First-principles data

| formula | system | functional | remark | transition level above valence band of amorphous ZrO2 (+2/+1) [eV] | transition level below conduction band of amorphous ZrO2 (+2/+1) [eV] | transition level above valence band of amorphous Al2O3 (+2/+1) [eV] | transition level below conduction band of amorphous Al2O3 (+2/+1) [eV] |
|---|---|---|---|---|---|---|---|
| V_O near the a-ZrO₂/a-Al₂O₃ interface | 1.7 Å into the amorphous ZrO2 from interface 2, at a site bonded to 1 Al + 2 Zr | HSE06 hybrid DFT | one site in one model; the glass itself may hold the carrier; a nearby site is lower; a lower state of another sort isn't counted; includes a wider rearrangement of the stack; the carrier is trapped on other atoms nearby; not converged with the cell's size; a lower structure may be missing; this method missed its lab check | 4.10 | 0.97 | 3.71 | 1.73 |